## HgP2 (space group P43212)
GGA-PBEsol results
calculated widest band gap in the vicinity of the Fermi level: 1.100 eV
calculated energy gap between occupied and unoccupied states: 1.100 eV

## Ni₅SiAs (space group P4/mmm, tetragonal), Ga-on-As substitution, substituted fraction x = 1/4
HSE06 hybrid DFT results
DOS within ~0.4 eV of E_F: 0.242 states/eV per atom

## Cu₃SrO₄ (space group Pm-3n, cubic)
r2SCAN meta-GGA results
DOS within ~0.4 eV of E_F: 0.410 states/eV per atom

## Tl2ReCl2Br4 (space group C2/m), (001) surface, 5.9 Å film
HLE16 results
remark: not the ground state
maximum local spin moment: 2.541 Bohr magnetons

## MgSc6HfN8 (space group C2/m), neutral N vacancy (next to 1 Mg and 5 Sc), 48-atom cell, from the pure elements
r²SCAN+SOC results
remark: doubtful: it includes the strain energy of another functional's geometry
defect formation energy: 3.76 eV

## AlScGe (space group P4/nmm, tetragonal), neutral Al antisite on the Ge site, 24 atoms per supercell
GGA-PBEsol results
DOS within ~0.4 eV of E_F: 0.493 states/eV per atom

## Al₂B₄N₅P (space group R3, rhombohedral), ultrathin sheet, 2 layers thick
GW (G₀W₀@r²SCAN) results
calculated minimum direct band gap: 2.836 eV

## Si₅C₃ (space group I-42m, tetragonal), neutral vacant C site (site 1 of 2), 40-atom host supercell, C-rich regime
r2SCAN meta-GGA results
defect formation energy: 3.30 eV

## AlGa₃Ca (space group I4mm, tetragonal)
PET-OMat-S (machine-learned potential) results
V/N: 21.0 Å^3/atom

## SnSrS₃(11-20) (space group R-3, rhombohedral), d_slab = 6.8 Å
HSEsol results
ionization energy: 6.43 eV

## InAu₅(1 1 0) (space group P2/m, monoclinic), d_slab = 5.7 Å
HSE06 hybrid DFT results
calculated energy gap: 0.00 eV

## Hg₃Zn₂S₂Te₃ (space group Cm, monoclinic)
Stillinger-Weber (force field) results
V/N: 27.4 Å^3/atom

## full-Heusler GaMnCo₂, Zn-on-Mn substitution, substituted fraction x = 1/8
GGA-PBEsol results
substitution energy: 0.40 eV

## Au₂NiMo (space group P4mm, tetragonal)
GGA-PBEsol results
DOS within ~0.2 eV of E_F: 0.702 states/eV per atom
average v_F: 3.884 10⁵ m/s
arithmetic mean of the Voigt and Reuss shear moduli: 61.10 GPa
Young's modulus (Voigt–Reuss–Hill average): 167.1 GPa
C11: 332.1 GPa
C12: 149.1 GPa

## Nb6Zr2VCr3 (space group Cmmm)
r2SCAN meta-GGA results
calculated energy gap: 0.00 eV

## AgPt₃Y₂Ge₄ (space group P-4m2, tetragonal), neutral Y antisite on the Pt site (5-fold site), 30-atom simulation cell, with respect to the elemental phases
r2SCAN meta-GGA results
defect formation energy: 3.08 eV